At the r2SCAN level, a single Sc impurity in OSG (SiCOH) with a CH3/Si ratio of 1 (for q = +1, averaged over cells with only the lowest-energy site of each counted) (remark: this method missed its lab check; the glass is a bond-switching model) shows a shortest interatomic distance from Sc of 1.89 angstrom.